Computed values

According to DFT-HSE06, a-In-Ga-Zn-O (In:Ga:Zn = 3:1:2) containing an F_i defect (fluoride site at q = -1, bond lengths F–Zn 1.94 Å and F–In 2.18 Å, E_F at the CBM, referenced to ½F2) (remark: a learned potential made the glass; not checked against measurements; one site in one model) has a formation energy in charge state -1 of -2.86 eV.
At the rev-vdW-DF2 level, a lone titanium adatom on monolayer WSe2 (prior to any reaction with the substrate) (remark: the same calculation in r2SCAN+rVV10 missed its lab check) shows a −E_ads, relative to the free atom (positive for stable adsorption) of 1.77 eV.
At the r2SCAN+rVV10 level, P42/nmc Hf0.25Zr0.75O2 containing 6.25% uncompensated V_O per O site (zero stress, one Zr24Hf8O60 special quasirandom structure (SQS)) (remark: this method missed its lab check) shows an energy difference from the polar Pca2_1 phase, E − E(Pca2_1) of 24.3 meV per formula unit.
At the r2SCAN+rVV10//rev-vdW-DF2 level, CH3CH2CH2CH3 adsorbed on the Pt (111) facet (remark: the same calculation in rev-vdW-DF2 missed its lab check on binding energies) shows an adsorption free energy in the harmonic approximation at 200 °C and 10 Pa of 0.38 eV, an adsorption free energy in the harmonic approximation at 300 °C and 10 Pa of 0.61 eV and an adsorption free energy in the harmonic approximation at 400 °C and 10 Pa of 0.84 eV.
At the DFT-r2SCAN level, a Ga atom (bonded to 5 O; 3.35 Å from the defect) at an O vacancy (charge +2; the missing O was bonded to 1 In and 2 Ga; nearest metals Ga at 1.7 Å, Ga at 2.1 Å, In at 2.8 Å, Zn at 3.0 Å and Ga at 3.4 Å) in a-In–Ga–Zn–O with cation ratio In:Ga:Zn = 1:4:1 (remark: not checked against measurements; a learned potential made the glass; without the cell's charged background, about 0.2 eV higher per unit of positive charge; with the core hole its sign may differ) shows an initial-state chemical shift of the Ga 1s binding energy from its mean in the defect-free film of 0.40 eV and an initial-state chemical shift of the Ga 1s XPS binding energy from the same atom's defect-free value of 0.30 eV.
According to HSE06//r2SCAN+rVV10, hydroxylated monoclinic ZrO2(-111), with 4.5 bridging OH per nm², after replacing 1.5 OH per nm² by F (1.33 nm² cell) has a surface-modification-induced change in vacuum level relative to the electrostatic potential at the slab center of 0.15 eV.
According to PBEsol + transition-state theory with r2SCAN vibrations, the Al adatom on Al/Cu-terminated C2/m CuAl(100) (ideal cut, lowest-energy termination, cell with β = 125°) (remark: the same calculation in r2SCAN missed its lab check on pure metals' adatoms; a lower path may exist; this ideal face wouldn't be stable in equilibrium) has a log10 D_defect (cm²/s) at 300 °C, ⊥ [0-10] of -10.5, a log10 [δ_sD_s (cm³/s)] across [0-10], 100 °C, stoichiometric compound of -27.2, a log10 [δ_sD_s (cm³/s)] across [0-10], 300 °C, stoichiometric compound of -20.8 and a log10 [δ_sD_s (cm³/s)] across [0-10], 400 °C, stoichiometric compound of -19.0.
At the DD-PBE0 level, oxygen vacancy in amorphous mixed In–Ga oxide, metal ratio In:Ga = 1:1 (realization no. 7 of the 180-atom cell, electron chemical potential at the CBM, atomic reference ½O2) (remark: a learned potential made the glass; not checked against measurements) shows a ΔE_f of the most stable configuration among the sites, q = 0 of 2.34 eV.
According to DFT-r2SCAN, a near-interfacial regular In-O bond in model 2 of the amorphous SiO2/InGaZnO4 stack, both layers being amorphous (0.2 Å into the amorphous SiO2 from interface 2, total charge 0, reaction: In-O + H2O → In-OH + H-O) (remark: one path at one site in one model; the bonds that change differ from those named; not checked against measurements) has a TS energy referenced to the separated reactants, neutral site and gas-phase H2O of 0.76 eV and an E_FS relative to neutral site + H2O(g) of 0.24 eV.
At the DFT-r2SCAN level, Ge on Ga's site in beta-Ga2O3 (C2/m) (charge +1, on the Ga site with 4 O at 1.84 to 1.87 Å, atom: O with 1 Ge at 1.78 Å and 3 Ga at 2.06 to 2.18 Å, 1.8 Å from the defect) shows a ground-state q_Bader(O) of -1.30 e and a Bader charge difference Δq of O (defective minus pristine crystal) of 0.01 e.
According to r2SCAN+rVV10, polar orthorhombic HfO2 containing Sn on 6.25% of cation sites and uncompensated V_O on 1.56% of O sites (no applied stress, Hf30Sn2O63 quasirandom supercell (one configuration), homogeneous reversal via polar-spacer layer interchange) has a mean displacement of the anion sublattice relative to the cation sublattice of 0.548 Å and an average effective charge carried by an anion during switching of -1.95 e.
According to DFT-PBEsol, the band of the bend of CH bonded to two C and Ru (mixed with the C-C stretch of CH bonded to two C and Ru; the 3rd highest in wavenumber of 5 such; 2 modes per cell) at the reacting site after the step O-H* + RuCp2 → O-Ru(C5H5)* + CpH on OH-terminated α-cristobalite SiO2(101) with 4.9 single Si-OH groups per nm² (supercell cross-section 1.6 nm²) (remark: such values missed their lab check in r2SCAN+rVV10; the product may have lower forms) has a harmonic band position averaged over modes with intensities as weights of 1024 cm^-1.
At the DFT (LDA) level, wurtzite BeO doped with 8.33% Zn on the cation sites (zero pressure, one Be44Zn4O48 SQS, single-domain state) (remark: not checked against measurements) shows a d33 of 1.6 pm/V, a d31 of -0.8 pm/V, a d15 of -1.2 pm/V and an effective piezoelectric coefficient d33,f of a clamped film along c of 1.19 pm/V.
At the DFT-r2SCAN level, the Si site occupied by Al in a stack of amorphous SiO2 between two Mo(110) contacts with an extra 1.8 O per nm² (site in the amorphous SiO2 film with 4 O bonds, 9.2 Å from the electrode's outermost plane at interface 1, 8.9×10¹³ cm⁻²) (remark: one site in one model) shows a charge state adopted at the electrode's Fermi energy of -1 e, a number of electrons transferred from the defect to the electrode (Bader) of -0.38, a Bader charge of the Al atom of 2.60 e and a nearest-neighbour distance of the Al atom (Al–O) of 1.71 Å.
According to r2SCAN+SOC + Boltzmann transport with a constant mean free path, LaPt (No. 63) (crystal structure from r2SCAN, cell edges a, c, b in order of increasing length) (remark: the same calculation in r2SCAN missed its lab check) has an apparent carrier density 1/(e·abs(⟨R_H⟩)) at 295 K of 6.85 ×10²² cm⁻³ and a Hall mobility per nm of mean free path at 295 K of 0.736 cm² V⁻¹ s⁻¹.
According to rev-vdW-DF2, Ge in place of one Mo atom 4.6 Å below the Si-terminated hexagonal MoSi2(10-11) surface has a vertical position of Ge above the clean surface's outermost atoms of -4.31 Å, a deviation of the germanium atom from the regular lattice position of 0.45 Å, a Ge–Si NN distance of 2.55 Å, a Ge–Mo NN distance of 2.87 Å, a Ge Bader charge of -0.07 e and a maximal displacement magnitude among host atoms of 0.34 Å.
At the ωB97M-V//PBE0-D3(BJ) level, the gas-phase reaction SiMe3(NEt2) → SiMe3(NHEt) + C2H4 (remark: not checked against measurements) shows a one-step enthalpic barrier at 298 K of 276.5 kJ mol⁻¹, a one-step free-energy barrier, ΔG‡, at T = 298 K and p = 1 bar of 278 kJ mol⁻¹, a one-step free-energy barrier, ΔG‡, at T = 500 K and p = 1 bar of 278 kJ mol⁻¹ and a one-step free-energy barrier, ΔG‡, at T = 700 K and p = 1 bar of 278 kJ mol⁻¹.
At the ωB97X-D3(BJ) level, the gas-phase oxidative addition Rh(C2H4)Cp + NH3 → RhH(C2H4)(NH2)Cp shows a charge on the rhodium centre in the product by Hirshfeld partitioning of 0.39 e.
At the DFT-r2SCAN level, Nb on Zn's site in ZnInGaO4 (R3m) (remark: the spin is unsure) shows a number of unpaired electrons per defect of charge +3 of 0.0 and a number of unpaired electrons per defect of charge +2 of 1.
According to ωB97M-V//ωB97X-D3(BJ), Ti(OH) → Ti + OH (gas phase) (remark: not checked against measurements; a ground state's spin is unsure) has a bond dissociation energy at 0 K of 4.37 eV.
According to DFT-r2SCAN, a freestanding nanowire (growth direction [100], diameter 0.87 nm) of PtAl (No. 198) (20 atoms per unit cell, composition Al10Pt10, T = 300 K, transport along the wire axis) (remark: not checked against measurements) has a ballistic Landauer conductance of 2.27 G₀, a Sharvin conductance per unit area of 0.296 ×10¹⁵ S/m², a ballistic conductance per unit area normalised by its bulk value of 1.46 and a relative conductivity σ/σ_bulk (constant-τ approximation, same τ for both) of 0.821.
According to DFT-r2SCAN, C solute at the (10-13)[1-210] symmetrical tilt grain boundary in hcp Ru (one solute per 0.67 nm² of boundary area) (remark: not checked against measurements; the host has moments that may be an artifact) has an energy change on moving the solute from an interstitial site in bulk Ru to its most stable site on either fracture surface of -1.71 eV.
At the DFT-r2SCAN level, a free-standing 2.28 nm thick (111) film of Mo (Im-3m) (25 atomic layers) (remark: this method missed its lab check on elements' work functions) shows a work function of 4.00 eV.
At the BEEF-vdW on rescaled rev-vdW-DF2 geometries level, In in place of one Rh atom 5.2 Å below the Rh(110) surface (remark: the same calculation in rev-vdW-DF2 missed its lab check on pure metals) shows a ΔE for host + InH3(g) → host with In in place of one Rh + 3/2 H2(g) + Rh(s) of -2.32 eV.